First-principles data

rhombohedral ZnHfO3 (space group R3c, No. 161) was studied in GGA-PBEsol, where its me* equals 0.39 m₀.

Within GGA-PBEsol, tetragonal VNi7Ge2 (space group I4/mmm, No. 139) (external pressure of 6 GPa) is found to have a V/N of 11.8 Å3/atom.

Li3In (space group I4/mmm) was studied in LDA+SOC, where its density of states within about 0.2 eV of the Fermi energy equals 0.406 states/eV per atom and its Fermi velocity averaged over the Fermi surface equals 8.169 10⁵ m/s.

Within r²SCAN, La3Ni2Sn7 (space group Cmmm) is found to have a maximum distance from La to its first-shell neighbors of 3.628 Å.

Au2CuBi (space group P4/mmm) was studied in RPA@r2SCAN, where its formation energy per atom equals 0.04 eV/atom.

Within GGA-PBEsol, rhombohedral Hf3Co4Al (space group R-3m, No. 166) is found to have a frequency of the lowest Γ-point optical mode (negative values denote imaginary frequencies) of 95.33 cm^-1.

A 2D sheet of HfSnSSe3 (in the unit cell of TiSnSSe3) was studied in LDA (remark: doubtful), where its electron work function equals 5.92 eV.

Within PET-OMat-S (machine-learned potential), tetragonal CoZr4N5 (space group I4/m, No. 87) (remark: not the ground state) is found to have a frequency of the lowest Γ-point optical mode (negative values denote imaginary frequencies) of -133.8 cm^-1.

Experiment gives V2O3 (R-3c) at ambient pressure an ordered moment of 1.2 μB (for V). karelianite (vanadium sesquioxide) (external pressure of 9 GPa) was studied in SCAN+rVV10, where its density of states within about 0.2 eV of the Fermi energy equals 0.477 states/eV per atom, its spin polarisation near the Fermi level equals 100 % and its largest on-site spin moment equals 1.882 Bohr magnetons.

Within rVV10, trigonal TaFeTe2 (space group P3m1, No. 156) (spiral order, spins rotating in 120° steps) is found to have a V/N of 24.9 Å3/atom.

Tl6WO12 (space group R-3) was studied in mTASK, where its calculated VBM–CBM gap equals 0.87 eV.

Within PET-MAD-S 1.6 (machine-learned potential), orthorhombic CsRbF4 (space group Cmmm, No. 65) is found to have a V/N of 20.5 Å3/atom.